Calculated properties

Bi4Sb2Te9 (Cm), sheet, 1 layer / PBE+D3(BJ) / E_vac − E_VBM 5.1 eV